| Formula | Space group | System | Method | Remark | Result |
|---|---|---|---|---|---|
| CaAl4S7 | Pmn21 | Al on S's site, site 4b at 0.24 0.82 0.35 | r2SCAN with HSE06 band edges | further charges may be stable | (-2/-3) level relative to the valence band maximum 4.12 eV; (-2/-3) level's depth below the conduction band minimum 0.40 eV |
| Zr3Ti2Ga3 | P63/mcm, hexagonal | (10-11) slab, terminated by half a plane of Zr, with TiGa, ZrGa, TiGa and 2 Zr beneath | r2SCAN | - | work function 3.6 eV |
| RbTmO2 | R-3m | interstitial Tm | HSE06 | 4f levels left out | (+3/+1) level relative to the valence band maximum 3.58 eV; (+3/+1) level's depth below the conduction band minimum 1.57 eV |
| InAsS3 | Pnma, orthorhombic | (101) slab, As-terminated, with S and S beneath, from the bulk band edges | r2SCAN+rVV10 | - | E_vac − E_VBM 5.5 eV |
| Sc5Ge4 | Pnma, orthorhombic | (010) slab, Ge-terminated, with Sc beneath | r2SCAN | - | surface energy σ 1.2 J m⁻² |
| zircon-type YAsO4 | I41/amd | (100) surface, ending in O over YAsO2, from the bulk band edges | r2SCAN | - | E_vac − E_VBM 8.2 eV |
| LaMnN2 | Pmmn | (100) surface, ending in LaMnN2 over LaMnN2, from the bulk band edges | r2SCAN | - | E_vac − E_VBM 2.8 eV |
| La2Cu0.5Pd0.5O4 | I4/mmm, tetragonal | configurationally random alloy | HSE06 | - | theoretical energy band gap 1.8 eV |
| BaLa2PtO5 | P4/mbm | N on O's site, site 8k at 0.36 0.86 0.25, in the growth that favours it most | r2SCAN with HSE06 band edges | - | formation energy at the VBM for charge state +1 1.98 eV; formation energy at the VBM for charge state 0 3.03 eV; formation energy at the VBM for charge state -1 4.44 eV |
| Mg2TeSe | Cm | Pm on Mg's site, site 2a at 0.75 0 0.21 | r2SCAN+rVV10 with HSE06 band edges | further charges may be stable | number of unpaired non-4f electrons (q = +1) 0.00; number of unpaired non-4f electrons (q = 0) 1 |
| MgSn2O3 | Pnma, orthorhombic | (101) slab, Sn-terminated, with O beneath, from the bulk band edges | HSE06 | - | E_vac − E_VBM 4.7 eV |
| HfZrO4 | Pc, monoclinic | nearest-neighbor Ta_Hf–V_Hf pair, ordered alloy | HSE06 | Ta_Hf–v_Hf(-4) may not be converged | total magnetic moment in charge state -4 1 Bohr magnetons |
| xenotime YPO4 | I41/amd | O vacancy | HSE06 | further charges may be stable | (+2/0) level relative to the valence band maximum 2.96 eV; (+2/0) level's depth below the conduction band minimum 4.86 eV; acceptor ionization energy (0/-1) 6.95 eV; (0/-1) level's depth below the conduction band minimum 0.87 eV |
| YbMg2Bi2 | P-3m1, trigonal | (0001) slab, Mg-terminated, with Bi beneath | r2SCAN+rVV10 | - | work function 2.9 eV |
| BaSrTiS4 | P21/m, monoclinic | V_S defect, Wyck. 2e, frac. coords [0.92, 0.25, 0.64] | r2SCAN+rVV10 with HSE06 band edges | further charges may be stable | emission FWHM at 300 K for hole capture in charge state +1 0.40 eV |
| Gd3NbO7 | P-1, triclinic | (-112) slab, O-terminated, with O and O beneath, from the bulk band edges | HSE06 | - | E_vac − E_VBM 7.1 eV |